DFT results

Within PBEsol on rescaled r2SCAN geometries, one chlorine atom introduced into the amorphous Ta₄N structure (ensemble average over cells, no zero-point contribution) (remark: not checked against measurements; a most stable site has a host atom moved to another place, and a lower one may have been missed; a learned potential made the glass) is found to have a solution energy E_s per dissolved atom at the energetically preferred site, from Cl₂ gas of -0.55 eV.

Within PBEsol on rescaled r2SCAN geometries, one sulfur atom introduced into the amorphous MoN structure (ensemble average over cells, no zero-point contribution) (remark: not checked against measurements; a most stable site has a host atom moved to another place, and a lower one may have been missed; a cell of the glass isn't fully settled; a learned potential made the glass) is found to have an E_sol (most stable site, per atom, vs. triplet S₂ gas) of -1.70 eV.

one bromine atom introduced into the amorphous Ta₃₆Si₁₄N₅₀ structure (ensemble average over cells, no zero-point contribution) was studied in r²SCAN (remark: not checked against measurements; a most stable site has a host atom moved to another place, and a lower one may have been missed; the glass itself settled at a site, which makes this unsure; a learned potential made the glass), where its solution energy E_s per dissolved atom at the energetically preferred site, from Br₂ gas equals 0.04 eV.

one sulfur atom introduced into the amorphous Ta₃₆Si₁₄N₅₀ structure (in one cell, at the most stable site, with nearby atoms Si 2.13, Ta 2.48, Ta 2.64, Ta 2.67 Å away, without zero-point energy) was studied in r²SCAN (remark: not checked against measurements; a most stable site has a host atom moved to another place, and a lower one may have been missed; a learned potential made the glass), where its E_sol (most stable site, per atom, vs. triplet S₂ gas) equals -1.80 eV.

an extra F atom in amorphous Ti42C17N41 (in one cell, at the most stable site, with nearby atoms Ti 2.01, Ti 2.07, Ti 2.26 Å away, without zero-point energy) was studied in r²SCAN (remark: not checked against measurements; the glass itself settled at a site, which makes this unsure; a most stable site has a host atom moved to another place, and a lower one may have been missed; a learned potential made the glass), where its solution energy E_s per dissolved atom at the energetically preferred site, from F₂ gas equals -4.68 eV.

one boron atom introduced into the amorphous WN structure (in one cell, at the most stable site, with nearby atoms N 1.45, N 1.47, W 2.34, W 2.35, W 2.35, W 2.68, W 2.71 Å away, without zero-point energy) was studied in PBEsol on rescaled r2SCAN geometries (remark: not checked against measurements; a most stable site has a host atom moved to another place, and a lower one may have been missed; a learned potential made the glass), where its ΔE_sol per atom at the most stable site, referenced to α-B (rhombohedral) equals -1.59 eV.

one oxygen atom introduced into the amorphous Ta₅₀Si₂₀N₃₀ structure (one cell, most stable site, distances to neighboring Ta atoms 2.14, 2.17, 2.18 and 2.19 Å, without ZPE correction) was studied in RPBE on rescaled r2SCAN geometries (remark: not checked against measurements; a site's energy may be too low, if the glass itself settled; a most stable site has a host atom moved to another place, and a lower one may have been missed; a learned potential made the glass), where its E_sol (most stable site, per atom, vs. triplet O₂ gas) equals -2.76 eV.

Within PBEsol on rescaled r2SCAN geometries, an extra B atom in amorphous Ti37Al27C36 (in one cell, at the most stable site, with nearby atoms C 1.53, C 1.68, Ti 2.23, Ti 2.32, Ti 2.38, Ti 2.40, Ti 2.41, Ti 2.54, Ti 2.66 Å away, without zero-point energy) (remark: not checked against measurements; a most stable site has a host atom moved to another place, and a lower one may have been missed; a learned potential made the glass) is found to have a ΔE_sol per atom at the most stable site, referenced to α-B (rhombohedral) of -1.05 eV.